DFT results

Task: estimate the r²SCAN+U result for NiSe2O5 (Pbcn).
Answer: electron density of states mass 1.2 m_e, effective density of conduction states at 300 K 3.4e+19 per cm³, distance to the next conduction band of its spin 0.28 eV, hole mass 1.3 m_e, hole density of states mass 1.5 m_e and effective density of valence states at 300 K 4.7e+19 per cm³

Q: What does r²SCAN give for ZnInRhO4 (Imma)?
A: The electron density of states mass is 0.53 m_e, the effective density of conduction states at 300 K is 9.6e+18 per cm³, the distance to the next conduction band is 0.92 eV, the hole mass is 2.3 m_e, the hole density of states mass is 2.2 m_e and the effective density of valence states at 300 K is 8.3e+19 per cm³.

Q: What does r²SCAN+rVV10 give for ordered Cs1.5K0.5ZnCl4 (P-3m1)?
A: The electron density of states mass is 0.42 m_e, the effective density of conduction states at 300 K is 6.9e+18 per cm³, the distance to the next conduction band is 1.10 eV, the hole mass is 8.2 m_e, the hole density of states mass is 8.9 m_e and the effective density of valence states at 300 K is 6.7e+20 per cm³.

Task: estimate the r²SCAN+rVV10 result for Cs5AsSe4F2 (Amm2).
Answer: electron density of states mass 0.91 m_e, effective density of conduction states at 300 K 2.2e+19 per cm³, distance to the next conduction band 1.71 eV, hole mass 13 m_e, hole density of states mass 9.9 m_e and effective density of valence states at 300 K 7.9e+20 per cm³

Task: estimate the r²SCAN result for KRhF6 (R-3m).
Answer: electron density of states mass 17 m_e, effective density of conduction states at 300 K 1.7e+21 per cm³, distance to the next conduction band of its spin 0.00 eV, hole density of states mass 29 m_e, effective density of valence states at 300 K 3.9e+21 per cm³ and distance to the next valence band of its spin 0.52 eV

Task: estimate the r²SCAN+U result for Ba4CaCu2Fe4F28 (C2).
Answer: electron density of states mass 15 m_e, effective density of conduction states at 300 K 1.5e+21 per cm³, distance to the next conduction band of its spin 0.00 eV, hole density of states mass 16 m_e, effective density of valence states at 300 K 1.6e+21 per cm³ and distance to the next valence band of its spin 0.01 eV

Task: estimate the r²SCAN+rVV10 result for TlAgZrCl6 (P-31c).
Answer: electron density of states mass 3.4 m_e, effective density of conduction states at 300 K 1.6e+20 per cm³, distance to the next conduction band 0.00 eV, hole mass 2.2 m_e, hole density of states mass 2.9 m_e and effective density of valence states at 300 K 1.3e+20 per cm³

Task: estimate the r²SCAN+rVV10 result for C19H10ClNO4 (Cc).
Answer: electron density of states mass 8.6 m_e, effective density of conduction states at 300 K 6.3e+20 per cm³, distance to the next conduction band 0.00 eV, hole mass 3.6 m_e, hole density of states mass 6.2 m_e and effective density of valence states at 300 K 3.8e+20 per cm³

Task: estimate the r²SCAN result for tetragonal perovskite TiSnO3.
Answer: electron density of states mass 3.7 m_e, effective density of conduction states at 300 K 1.8e+20 per cm³, distance to the next conduction band 0.91 eV, hole mass 0.56 m_e, hole density of states mass 1.0 m_e and effective density of valence states at 300 K 2.6e+19 per cm³

Q: What does r²SCAN give for Na2ScInSe4 (P2/m)?
A: The electron density of states mass is 0.50 m_e, the effective density of conduction states at 300 K is 9e+18 per cm³, the distance to the next conduction band is 1.34 eV, the hole mass is 0.84 m_e, the hole density of states mass is 3.8 m_e and the effective density of valence states at 300 K is 1.9e+20 per cm³.

Q: What does r²SCAN+rVV10 give for KTaBr6 (F-43m)?
A: The electron density of states mass is 6.3 m_e, the effective density of conduction states at 300 K is 3.9e+20 per cm³, the distance to the next conduction band is 0.00 eV, the hole mass is 1.5 m_e, the hole density of states mass is 6.6 m_e and the effective density of valence states at 300 K is 4.2e+20 per cm³.

Task: estimate the r²SCAN+U result for K2CrCl3F (Immm).
Answer: electron density of states mass 2.9 m_e, effective density of conduction states at 300 K 1.2e+20 per cm³, distance to the next conduction band of its spin 1.94 eV, hole mass 2.6 m_e, hole density of states mass 8.7 m_e and effective density of valence states at 300 K 6.5e+20 per cm³

Q: What does r²SCAN+rVV10 give for Bi2Te3 (P-3m1)?
A: The electron density of states mass is 0.22 m_e, the effective density of conduction states at 300 K is 2.7e+18 per cm³, the distance to the next conduction band is 0.33 eV, the hole mass is 0.40 m_e, the hole density of states mass is 0.44 m_e and the effective density of valence states at 300 K is 7.4e+18 per cm³.
In the lab, Bi2Te3 (R-3m) shows a hole mass of 0.21 m_e (300 K).

Task: estimate the r²SCAN+U result for Ac4Al3VO12 (Im-3m).
Answer: electron density of states mass 8.5 m_e, effective density of conduction states at 300 K 6.2e+20 per cm³, distance to the next conduction band of its spin 1.37 eV, distance to the conduction bottom of the other spin 1.12 eV, hole mass 16 m_e and hole density of states mass 15 m_e

Task: estimate the r²SCAN result for KNaNdNbO5 (P4/nmm).
Answer: electron density of states mass 0.88 m_e, effective density of conduction states at 300 K 2.1e+19 per cm³, distance to the next conduction band 0.37 eV, hole mass 1.8 m_e, hole density of states mass 3.3 m_e and effective density of valence states at 300 K 1.5e+20 per cm³

Task: estimate the r²SCAN+rVV10 result for RbBaAsS4 (P21/m).
Answer: electron density of states mass 1.1 m_e, effective density of conduction states at 300 K 2.7e+19 per cm³, distance to the next conduction band 0.34 eV, hole mass 1.1 m_e, hole density of states mass 2.7 m_e and effective density of valence states at 300 K 1.1e+20 per cm³

Task: estimate the r²SCAN result for BaAl2Ge2O8 (P2_1/c).
Answer: electron density of states mass 0.46 m_e, effective density of conduction states at 300 K 7.7e+18 per cm³, distance to the next conduction band 1.53 eV, hole mass 18 m_e, hole density of states mass 15 m_e and effective density of valence states at 300 K 1.5e+21 per cm³

Q: What does r²SCAN+U give for W(PO4)F (C2/c)?
A: The electron density of states mass is 4.4 m_e, the effective density of conduction states at 300 K is 2.3e+20 per cm³, the distance to the next conduction band of its spin is 0.00 eV, the hole mass is 11 m_e, the hole density of states mass is 7.9 m_e and the effective density of valence states at 300 K is 5.6e+20 per cm³.

Q: What does r²SCAN+rVV10 give for Sr4HfP4 (P-43n)?
A: The electron density of states mass is 1.0 m_e, the effective density of conduction states at 300 K is 2.6e+19 per cm³, the distance to the next conduction band is 0.00 eV, the hole mass is 3.0 m_e, the hole density of states mass is 5.5 m_e and the effective density of valence states at 300 K is 3.3e+20 per cm³.

Task: estimate the r²SCAN+rVV10 result for RbAgGa2Cl8 (P-3).
Answer: electron density of states mass 0.47 m_e, effective density of conduction states at 300 K 8e+18 per cm³, distance to the next conduction band 0.97 eV, hole mass 7.7 m_e, hole density of states mass 12 m_e and effective density of valence states at 300 K 9.9e+20 per cm³

Task: estimate the r²SCAN result for PtIn8O8 (Fm-3m).
Answer: electron density of states mass 0.13 m_e, effective density of conduction states at 300 K 1.2e+18 per cm³, distance to the next conduction band 3.02 eV, hole mass 4.5 m_e, hole density of states mass 16 m_e and effective density of valence states at 300 K 1.6e+21 per cm³

Q: What does r²SCAN+U give for RbCoInF6 (C2/c)?
A: The electron density of states mass is 0.61 m_e, the effective density of conduction states at 300 K is 1.2e+19 per cm³, the distance to the next conduction band of its spin is 1.00 eV, the hole mass is 8.7 m_e, the hole density of states mass is 11 m_e and the effective density of valence states at 300 K is 9.7e+20 per cm³.

Q: What does r²SCAN give for LiSrAsS3 (P21/c)?
A: The electron density of states mass is 0.47 m_e, the effective density of conduction states at 300 K is 8.2e+18 per cm³, the distance to the next conduction band is 0.44 eV, the hole mass is 2.1 m_e, the hole density of states mass is 3.8 m_e and the effective density of valence states at 300 K is 1.8e+20 per cm³.

Task: estimate the r²SCAN+rVV10 result for CsLi2ErI6 (R-3).
Answer: electron density of states mass 5.2 m_e, effective density of conduction states at 300 K 3e+20 per cm³, distance to the next conduction band 0.01 eV, hole mass 1.9 m_e, hole density of states mass 4.5 m_e and effective density of valence states at 300 K 2.4e+20 per cm³